Relaxed structures from a DFT study of As on Ga's site at the As core of the Frank partial of vacancy type in GaAs (F-43m)

They can include metastable forms and reference structures, such as a clean host or a free molecule. Learned potentials proposed many of the starting structures, and made any amorphous part.

The defect in the dipole's cell (As309Ga307, charge -1, net moment 1 μB), relaxed in r2SCAN:
616
Lattice="21.3215 -21.2769 -1.8854 20.0624 21.2769 1.9412 0 0 16.0337" pbc="T T T"
Ga 26.31 -11.054 0.034
As 26.301 -8.591 0.037
Ga 28.541 -7.606 0.015
As 33.071 -7.428 0.043
Ga 7.861 -6.651 0.039
As 28.509 -5.198 0.026
Ga 24.008 -4.547 0.044
As 7.902 -4.191 0.026
Ga 30.551 -3.872 0.04
Ga 10.268 -3.622 -0.048
Ga 3.345 -2.976 0.025
As 24.096 -2.111 0.04
Ga 29.535 -1.692 0.036
Ga 26.357 -1.222 0.024
As 3.483 -0.495 0.035
As 37.707 -0.349 0.048
As 19.107 -18.341 0.09
Ga 21.497 -17.583 0.091
As 21.599 -15.12 0.071
Ga 23.966 -14.352 0.057
Ga 16.953 -14.1 0.076
As 23.986 -11.884 0.051
As 17.007 -11.635 0.068
Ga 19.355 -10.949 0.064
Ga 12.433 -10.406 0.075
As 19.382 -8.498 0.061
As 12.447 -7.954 0.085
Ga 21.706 -7.757 0.054
Ga 14.814 -7.389 0.054
Ga 35.276 -6.244 0.059
As 21.707 -5.311 0.053
As 14.841 -4.959 0.053
Ga 17.185 -4.324 0.063
As 35.278 -3.721 0.054
Ga 37.638 -2.844 0.057
As 17.233 -1.905 0.083
Ga 19.548 -1.171 0.066
Ga 12.657 -0.588 0.079
As 12.577 1.753 0.819
Ga 7.415 3.492 1.918
As 7.437 6.119 1.924
Ga 9.547 7.563 1.887
As 9.557 10.038 1.896
Ga 11.692 11.363 1.933
Ga 27.517 -14.328 2.014
As 27.502 -11.809 2.038
Ga 29.699 -10.603 2.026
As 29.765 -8.139 2.039
Ga 25.16 -7.773 2.044
As 25.152 -5.32 2.044
Ga 27.408 -4.381 2.031
As 31.885 -4.253 2.047
As 4.481 -3.868 2.031
Ga 6.866 -3.223 2.047
As 27.721 -1.949 2.033
Ga 22.987 -1.251 2.049
As 7.115 -0.743 2.047
As 34.064 -0.296 2.041
Ga 4.795 0.287 2.02
Ga 38.95 0.457 2.05
Ga 31.871 0.997 2.03
As 22.982 1.177 2.045
Ga 25.289 1.953 2.033
As 4.974 2.787 1.998
As 32.156 3.479 2.021
Ga 34.542 4.034 2.023
As 25.296 4.359 2.024
As 18.528 4.527 2.041
Ga 27.642 4.924 2.02
Ga 20.817 5.301 2.026
As 34.657 6.52 2.011
As 27.726 7.356 2.005
As 14.107 7.684 1.963
As 20.847 7.74 1.997
Ga 30.105 7.86 2.007
Ga 23.16 8.474 1.999
Ga 16.344 8.596 1.983
As 30.127 10.315 1.997
As 23.187 10.916 1.984
As 16.315 11.041 1.959
Ga 25.526 11.593 1.988
Ga 18.617 11.869 1.97
As 25.558 14.036 1.975
As 18.637 14.326 1.958
Ga 20.974 15.099 1.966
As 21.036 17.557 1.957
As 22.684 -18.411 2.098
Ga 17.94 -17.488 2.092
As 25.152 -15.16 2.06
As 18.072 -15.01 2.079
Ga 20.437 -14.28 2.076
As 20.49 -11.815 2.067
As 13.552 -11.337 2.069
Ga 22.83 -11.052 2.056
Ga 15.904 -10.715 2.072
As 22.849 -8.592 2.055
As 15.924 -8.265 2.071
As 8.959 -7.578 2.051
Ga 18.271 -7.621 2.066
Ga 11.307 -6.967 2.059
Ga 31.892 -6.762 2.05
As 18.291 -5.183 2.068
As 11.319 -4.488 2.056
Ga 20.605 -4.454 2.059
Ga 13.727 -4.111 2.059
Ga 34.053 -2.922 2.052
As 20.68 -2.017 2.06
As 13.688 -1.718 2.055
Ga 16.063 -1.068 2.072
As 16.246 1.324 2.082
Ga 18.512 2.096 2.058
Ga 13.957 5.275 2.089
As 11.529 4.83 2.38
As 12.735 1.507 3.338
As 10.881 6.917 3.804
Ga 12.881 8.327 3.936
As 12.903 10.756 3.944
As 19.964 20.875 3.945
Ga 26.299 -11.057 4.044
As 26.294 -8.591 4.049
As 12.45 -7.94 4.04
Ga 28.518 -7.574 4.039
As 28.495 -5.175 4.044
Ga 30.548 -3.868 4.049
Ga 3.345 -2.971 4.027
Ga 29.532 -1.689 4.019
Ga 26.36 -1.228 4.047
As 3.483 -0.488 4
Ga 1.155 0.394 3.995
As 30.531 0.504 4.039
Ga 35.358 0.523 4.037
As 26.392 1.152 4.047
Ga 21.852 2.017 4.05
Ga 15.02 2.131 4.009
As 8.553 2.593 4.007
As 35.618 3.053 4.031
Ga 3.764 3.637 3.98
As 28.734 4.117 4.043
As 21.908 4.45 4.038
Ga 31.122 4.479 4.037
Ga 24.215 5.189 4.044
Ga 17.411 5.35 4.04
As 31.215 6.936 4.016
Ga 33.579 7.481 4.018
As 24.273 7.618 4.003
As 17.448 7.785 3.999
Ga 26.612 8.27 3.988
Ga 19.74 8.583 4.005
As 26.643 10.702 3.986
As 19.749 11.031 3.98
Ga 29.018 11.243 3.998
Ga 15.138 11.796 3.961
Ga 22.073 11.787 3.985
As 22.111 14.24 3.973
As 15.152 14.27 3.951
Ga 24.462 14.945 3.981
Ga 17.468 15.138 3.96
As 17.501 17.606 3.95
Ga 19.869 18.399 3.956
As 19.108 -18.341 4.1
Ga 21.499 -17.585 4.101
As 21.597 -15.121 4.082
Ga 23.963 -14.352 4.068
Ga 16.953 -14.105 4.081
As 23.978 -11.885 4.063
As 17.008 -11.64 4.073
Ga 19.356 -10.951 4.072
Ga 12.44 -10.393 4.057
As 19.384 -8.5 4.068
Ga 21.709 -7.76 4.061
Ga 14.814 -7.368 4.081
As 33.071 -7.439 4.057
Ga 7.861 -6.657 4.061
Ga 35.273 -6.249 4.065
As 21.711 -5.313 4.061
As 14.834 -4.932 4.087
Ga 24.013 -4.55 4.052
Ga 17.183 -4.319 4.073
As 7.901 -4.193 4.066
As 35.276 -3.724 4.054
Ga 37.635 -2.844 4.065
As 24.098 -2.115 4.055
As 17.233 -1.9 4.059
Ga 19.548 -1.165 4.053
Ga 12.695 -0.773 4.112
As 37.706 -0.349 4.052
Ga 8.237 0.094 4.126
As 19.552 1.266 4.089
Ga 11.023 3.139 4.12
As 15.144 4.526 4.06
Ga 10.266 -3.652 4.163
As 10.344 -1.233 4.799
Ga 28.608 1.828 4.8
Ga 9.561 7.42 5.831
As 7.376 6.155 5.915
As 14.003 7.548 5.95
As 9.582 9.95 5.878
Ga 11.682 11.343 5.943
As 27.499 -11.809 6.049
Ga 29.706 -10.624 5.991
As 29.77 -8.151 6.03
As 4.467 -3.859 6.037
As 27.738 -1.943 6.049
As 34.124 -0.326 6.049
Ga 4.664 0.332 6.02
Ga 31.931 0.877 6.039
Ga 25.215 1.912 6.041
As 4.961 2.815 5.989
As 32.153 3.415 6.029
Ga 7.395 3.598 5.992
Ga 34.527 4.025 6.033
As 25.338 4.341 6.03
Ga 27.668 5.059 6.025
Ga 20.798 5.29 6.042
As 34.656 6.512 6.025
As 27.714 7.455 6.012
As 20.862 7.732 6.004
Ga 30.11 7.88 6.014
Ga 16.256 8.524 5.991
Ga 23.171 8.476 6.007
As 30.137 10.331 6.005
As 23.19 10.916 5.991
As 16.286 10.988 5.968
Ga 25.534 11.576 5.997
Ga 18.593 11.845 5.98
As 25.562 14.026 5.989
As 18.626 14.308 5.966
Ga 20.967 15.092 5.973
As 21.035 17.553 5.962
As 22.693 -18.409 6.109
Ga 17.937 -17.486 6.099
As 25.147 -15.156 6.08
As 18.07 -15.008 6.088
Ga 20.436 -14.278 6.085
Ga 27.508 -14.322 6.055
As 20.488 -11.814 6.077
As 13.543 -11.317 6.075
Ga 22.828 -11.05 6.069
Ga 15.904 -10.729 6.077
As 22.847 -8.59 6.066
As 15.927 -8.284 6.073
Ga 25.159 -7.773 6.056
As 8.978 -7.588 6.061
Ga 18.271 -7.625 6.073
Ga 11.361 -7.095 6.072
Ga 31.887 -6.756 6.052
As 25.153 -5.318 6.057
As 18.287 -5.189 6.074
As 11.408 -4.668 6.075
Ga 20.602 -4.46 6.065
Ga 27.405 -4.372 6.052
As 31.883 -4.245 6.055
Ga 13.74 -4.003 6.092
Ga 6.834 -3.177 6.057
Ga 34.066 -2.937 6.059
As 20.652 -2.025 6.066
As 13.842 -1.556 6.126
Ga 22.965 -1.262 6.056
Ga 16.191 -1.023 6.08
As 6.92 -0.648 6.071
Ga 38.956 0.455 6.059
As 22.937 1.166 6.051
As 16.039 1.381 6.119
Ga 18.374 2.114 6.075
As 18.495 4.539 6.065
Ga 13.882 5.096 6.053
As 12.077 3.464 6.302
As 10.373 -1.192 7.328
Ga 28.608 1.83 7.273
Ga 8.323 0.205 7.95
As 10.706 6.893 7.87
Ga 12.835 8.217 7.946
As 12.878 10.681 7.945
Ga 28.532 -7.595 8.044
As 7.914 -4.181 8.04
Ga 10.276 -3.621 7.976
Ga 3.352 -2.961 8.042
Ga 26.357 -1.222 8.042
As 3.493 -0.477 8.05
Ga 1.158 0.396 8.029
As 30.53 0.505 8.038
As 26.393 1.157 8.036
As 19.556 1.261 8.049
As 8.587 2.815 8.029
As 35.617 3.05 8.037
Ga 3.776 3.643 7.996
As 28.734 4.124 8.012
As 21.915 4.448 8.04
Ga 31.124 4.48 8.018
Ga 24.22 5.188 8.016
As 31.215 6.936 8.017
Ga 33.576 7.495 8.022
As 24.274 7.617 8.015
As 17.452 7.783 7.989
Ga 26.613 8.267 8.034
Ga 19.745 8.583 7.997
As 26.643 10.698 8.012
As 19.752 11.031 7.984
Ga 29.015 11.237 8.01
Ga 15.113 11.765 7.963
Ga 22.075 11.789 7.992
As 22.111 14.243 7.98
As 15.142 14.252 7.957
Ga 24.461 14.95 7.985
Ga 17.462 15.13 7.966
As 17.5 17.602 7.957
Ga 19.873 18.401 7.964
As 19.986 20.878 7.954
As 19.104 -18.341 8.104
Ga 21.493 -17.581 8.105
As 21.595 -15.119 8.091
Ga 23.96 -14.348 8.087
Ga 16.955 -14.101 8.092
As 23.98 -11.882 8.074
As 17.009 -11.636 8.085
Ga 26.303 -11.056 8.061
Ga 19.357 -10.95 8.081
Ga 12.435 -10.406 8.091
As 26.297 -8.591 8.06
As 19.384 -8.499 8.078
As 12.45 -7.952 8.101
Ga 21.708 -7.758 8.071
Ga 14.816 -7.386 8.072
As 33.069 -7.438 8.057
Ga 7.868 -6.649 8.055
Ga 35.273 -6.253 8.073
As 21.708 -5.311 8.07
As 28.502 -5.189 8.052
As 14.843 -4.953 8.071
Ga 24.01 -4.549 8.061
Ga 17.187 -4.321 8.08
Ga 30.548 -3.868 8.061
As 35.276 -3.726 8.069
Ga 37.634 -2.847 8.072
As 24.096 -2.113 8.058
As 17.233 -1.901 8.101
Ga 29.532 -1.689 8.055
Ga 19.549 -1.17 8.083
Ga 12.689 -0.585 8.099
As 37.703 -0.351 8.063
Ga 35.357 0.521 8.061
Ga 21.854 2.014 8.055
Ga 10.733 4.373 8.123
As 15.091 4.534 8.105
Ga 17.372 5.352 8.076
Ga 14.938 2.13 8.22
As 12.58 1.751 8.87
Ga 9.486 7.576 9.835
As 9.536 10.041 9.911
Ga 11.685 11.349 9.936
Ga 29.696 -10.612 10.05
As 4.502 -3.845 10.043
Ga 6.891 -3.178 10.042
As 7.167 -0.667 10.025
Ga 4.809 0.307 10.03
Ga 31.871 0.997 10.047
As 4.967 2.808 10.019
As 32.157 3.478 10.038
Ga 7.38 3.591 10.027
Ga 34.542 4.034 10.039
As 25.297 4.359 10.04
Ga 27.643 4.924 10.037
Ga 20.815 5.301 10.042
As 7.376 6.173 9.966
As 34.658 6.519 10.028
As 27.728 7.355 10.022
As 14.096 7.667 9.95
As 20.853 7.74 10.01
Ga 30.107 7.857 10.024
Ga 23.165 8.477 10.014
Ga 16.341 8.59 9.985
As 30.131 10.311 10.014
As 23.191 10.92 9.999
As 16.311 11.032 9.972
Ga 25.531 11.598 10.004
Ga 18.616 11.867 9.984
As 25.565 14.044 9.992
As 18.638 14.324 9.973
Ga 20.977 15.103 9.982
As 21.042 17.562 9.973
As 22.674 -18.412 10.111
Ga 17.939 -17.489 10.109
As 25.144 -15.161 10.093
As 18.071 -15.011 10.097
Ga 20.436 -14.28 10.097
Ga 27.505 -14.324 10.091
As 20.488 -11.816 10.086
As 27.496 -11.808 10.073
As 13.553 -11.338 10.085
Ga 22.827 -11.052 10.08
Ga 15.905 -10.716 10.088
As 22.846 -8.592 10.075
As 15.925 -8.265 10.087
As 29.763 -8.146 10.059
Ga 25.157 -7.773 10.065
As 8.963 -7.582 10.063
Ga 18.272 -7.621 10.082
Ga 11.31 -6.968 10.075
Ga 31.891 -6.766 10.063
As 25.15 -5.319 10.065
As 18.291 -5.183 10.084
As 11.321 -4.486 10.078
Ga 20.606 -4.454 10.076
Ga 27.404 -4.376 10.055
As 31.885 -4.257 10.063
Ga 13.727 -4.107 10.076
Ga 34.052 -2.924 10.066
As 20.68 -2.017 10.077
As 27.719 -1.945 10.055
As 13.69 -1.709 10.084
Ga 22.987 -1.251 10.066
Ga 16.068 -1.065 10.094
As 34.063 -0.298 10.057
Ga 38.946 0.457 10.063
As 22.982 1.176 10.06
As 16.238 1.329 10.101
Ga 25.289 1.953 10.05
Ga 18.509 2.097 10.075
As 18.524 4.527 10.059
Ga 13.982 5.271 10.14
As 11.558 4.753 10.541
As 12.725 1.513 11.409
As 10.867 6.89 11.707
Ga 12.909 8.3 11.934
As 12.895 10.733 11.946
Ga 3.345 -2.972 12.037
Ga 29.533 -1.69 12.035
As 3.477 -0.491 11.998
Ga 1.15 0.393 12.001
Ga 15.025 2.126 12.041
As 35.618 3.052 12.048
Ga 3.747 3.636 12.009
As 31.215 6.934 12.034
Ga 33.58 7.48 12.035
As 24.274 7.619 12.02
As 17.453 7.785 12.002
Ga 26.613 8.27 12.004
Ga 19.746 8.586 12.014
As 26.645 10.702 12.002
As 19.754 11.035 11.993
Ga 29.02 11.239 12.012
Ga 15.136 11.782 11.974
Ga 22.079 11.794 12
As 22.121 14.25 11.988
As 15.149 14.26 11.964
Ga 24.475 14.961 11.997
Ga 17.467 15.133 11.974
As 17.498 17.602 11.964
Ga 19.867 18.398 11.97
As 19.958 20.875 11.956
As 19.107 -18.342 12.117
Ga 21.497 -17.587 12.121
As 21.597 -15.123 12.104
Ga 23.963 -14.356 12.101
Ga 16.951 -14.106 12.099
As 23.978 -11.887 12.086
As 17.007 -11.641 12.09
Ga 26.296 -11.054 12.074
Ga 19.355 -10.951 12.09
Ga 12.44 -10.396 12.073
As 26.292 -8.589 12.071
As 19.383 -8.5 12.086
As 12.45 -7.944 12.055
Ga 21.707 -7.759 12.079
Ga 28.519 -7.579 12.058
Ga 14.813 -7.369 12.096
As 33.075 -7.442 12.064
Ga 7.861 -6.661 12.065
Ga 35.277 -6.248 12.077
As 21.709 -5.312 12.079
As 28.497 -5.179 12.062
As 14.833 -4.932 12.103
Ga 24.01 -4.548 12.07
Ga 17.183 -4.321 12.089
As 7.899 -4.199 12.06
Ga 30.549 -3.869 12.065
As 35.278 -3.723 12.068
Ga 37.636 -2.843 12.079
As 24.096 -2.113 12.072
As 17.232 -1.901 12.08
Ga 19.547 -1.166 12.071
Ga 26.357 -1.226 12.066
Ga 12.683 -0.782 12.145
As 37.706 -0.348 12.068
As 30.532 0.503 12.056
Ga 35.357 0.521 12.053
As 26.391 1.153 12.064
As 19.552 1.265 12.104
Ga 21.852 2.016 12.065
As 8.534 2.584 12.056
As 28.734 4.116 12.06
As 15.148 4.522 12.111
As 21.91 4.45 12.052
Ga 31.123 4.478 12.055
Ga 24.216 5.19 12.059
Ga 17.417 5.35 12.064
Ga 10.263 -3.657 12.187
Ga 8.237 0.079 12.156
Ga 10.993 3.107 12.264
As 10.334 -1.246 12.836
Ga 28.608 1.827 12.817
Ga 9.585 7.333 13.838
As 9.612 9.897 13.865
Ga 11.689 11.34 13.947
Ga 29.732 -10.665 13.997
As 29.781 -8.182 14.034
As 6.861 -0.74 14.031
Ga 4.64 0.304 14.029
As 4.935 2.786 14.002
As 32.154 3.414 14.047
As 25.338 4.342 14.046
Ga 27.668 5.059 14.042
As 7.401 6.079 13.953
As 34.654 6.511 14.042
As 27.713 7.455 14.029
As 14.033 7.579 13.962
As 20.859 7.733 14.019
Ga 30.109 7.88 14.031
Ga 16.286 8.537 13.998
Ga 23.169 8.476 14.022
As 30.136 10.33 14.022
As 23.189 10.916 14.007
As 16.296 11 13.983
Ga 25.533 11.575 14.012
Ga 18.601 11.85 13.993
As 25.561 14.024 14.004
As 18.629 14.312 13.981
Ga 20.969 15.093 13.987
As 21.035 17.554 13.975
As 22.691 -18.413 14.128
Ga 17.938 -17.488 14.118
As 25.171 -15.168 14.097
As 18.068 -15.008 14.106
Ga 20.433 -14.28 14.103
Ga 27.548 -14.34 14.081
As 20.487 -11.815 14.095
As 27.512 -11.822 14.062
As 13.541 -11.317 14.092
Ga 22.826 -11.05 14.087
Ga 15.902 -10.729 14.094
As 22.846 -8.589 14.083
As 15.925 -8.285 14.089
Ga 25.156 -7.768 14.074
As 8.972 -7.587 14.075
Ga 18.269 -7.626 14.09
Ga 11.357 -7.103 14.087
Ga 31.891 -6.768 14.064
As 25.152 -5.315 14.074
As 18.286 -5.19 14.091
As 11.405 -4.681 14.093
Ga 20.6 -4.46 14.082
Ga 27.406 -4.372 14.068
As 31.886 -4.254 14.068
Ga 13.734 -4.011 14.109
As 4.443 -3.886 14.05
Ga 6.808 -3.234 14.052
Ga 34.068 -2.94 14.074
As 20.652 -2.025 14.083
As 27.739 -1.943 14.066
Ga 22.963 -1.261 14.073
Ga 16.181 -1.03 14.1
As 34.124 -0.328 14.066
Ga 38.958 0.455 14.074
Ga 31.931 0.876 14.057
As 22.937 1.167 14.067
As 16.047 1.374 14.142
Ga 25.215 1.914 14.058
Ga 18.378 2.111 14.092
Ga 7.379 3.483 14.087
Ga 34.527 4.024 14.051
As 18.503 4.538 14.084
Ga 13.889 5.137 14.1
Ga 20.803 5.291 14.057
As 13.831 -1.568 14.153
As 12.033 3.563 14.415
Ga 28.608 1.829 15.29
As 10.321 -1.205 15.364
As 10.84 7.094 15.892
Ga 8.143 0.093 15.96
Ga 1.158 0.392 16.047
As 8.581 2.525 16.01
Ga 3.777 3.625 16.017
As 28.733 4.123 16.029
Ga 31.123 4.48 16.035
As 10.538 4.667 16.029
Ga 24.22 5.189 16.033
As 31.214 6.937 16.034
Ga 33.575 7.495 16.039
As 24.27 7.617 16.032
As 17.45 7.787 16.012
Ga 12.96 8.347 15.974
Ga 19.742 8.581 16.015
As 26.639 10.697 16.028
As 12.911 10.769 15.962
As 19.748 11.028 16.001
Ga 29.012 11.239 16.025
Ga 15.146 11.809 15.981
Ga 22.07 11.781 16.008
As 22.101 14.232 15.996
As 15.155 14.282 15.973
Ga 24.448 14.931 16.001
Ga 17.474 15.145 15.983
As 17.506 17.612 15.973
Ga 19.877 18.405 15.979
As 19.989 20.88 15.968
As 30.53 0.504 16.055
Ga 35.358 0.52 16.078
As 26.393 1.157 16.052
As 19.559 1.259 16.067
Ga 21.856 2.014 16.072
As 35.618 3.049 16.055
As 21.916 4.448 16.057
As 15.108 4.528 16.121
Ga 17.38 5.354 16.092
Ga 26.61 8.267 16.05
Ga 14.937 2.118 16.24
